1. cubic AlN (aluminum nitride) (space group F-43m), slip by 1/2[1-10] on the (110) plane: r2SCAN magnitude of the slip vector 3.090 Å
2. Sb solute occupying a host-atom site in the Σ5 (210)/[001] symmetric tilt GB of fcc Cu, one Sb atom per 0.14 nm² of boundary, pulled along its normal at 0 K with the lateral lattice held, 30-site bicrystal 3.6 Å across at its narrowest with boundaries 12 Å apart, strain counted from the clean bicrystal's length, tension positive: RPBE normal stress at 0% strain -8.5 GPa, normal stress at 3% strain -2.9 GPa, normal stress at 6% strain 1.7 GPa, normal stress at 9% strain 5.1 GPa, normal stress at 12% strain 7.4 GPa, normal stress at 15% strain 9.2 GPa
3. the reaction N2H4* → 2 NH2* on Rh(111) precovered with 2.0 CH2CHCH2 per nm², 1.01 nm² cell: rev-vdW-DF2 (remark: this method missed its lab check on clean surfaces' barriers) E_a from the adsorbed reactant 0.32 eV, reverse activation energy relative to the separately adsorbed products 1.80 eV, ΔΔE_TS (covered − clean, each vs. gas phase) 0.30 eV
4. amorphous Si3N4 with 4.3 F and 4.3 NH per nm², reaction Ru(tmm)(CO)3 → Ru(tmm)(CO)2* + CO (Ru(tmm)(CO)3 = tricarbonyl(trimethylenemethane)ruthenium), 1.16 nm² cell: optB88-vdW//r2SCAN+rVV10 (remark: not checked against measurements; its edge-sharing tetrahedra may be unusually reactive; one patch of a glass that a learned potential made; the slab has a lower form) reaction energy from the separated reactants to the adsorbed products 0.53 eV, reaction energy from the separated reactants to the separated products 0.76 eV, energy of desorption of the volatile product 0.23 eV
5. one Au atom on a free-standing 1H-MoSe₂ monolayer with a top-bottom Se vacancy pair at the closest possible separation: r2SCAN+rVV10 (remark: not checked against measurements) E_b for penetration through the sheet, from the landing site 2.25 eV
6. GaN(0001), with NH2 on three in four of the top Ga atoms and NH3 on the rest: HSE06//r2SCAN+rVV10 (remark: the slab has an unscreened polarization field; a thin slab's edges, which may be those of its other face) absolute VBM position (vacuum level = 0) -5.83 eV, conduction band minimum relative to the vacuum level -2.39 eV
7. gaseous GaClI2, name: chlorodiiodogallium: r2SCAN-D4//ωB97X-D3(BJ) (remark: this method's mean absolute error is over its lab check's limit) IE_v 9.42 eV
8. V_O near the a-Al₂O₃/a-InGa₃Zn₂O₈ interface, 3.1 Å into the amorphous Al2O3 from interface 2, at a site bonded to 3 Al: HISS (remark: one site in one model; a lower structure may be missing; the same calculation in HSE06 missed its lab check) effective correlation energy U_eff at charge state +1 -1.06 eV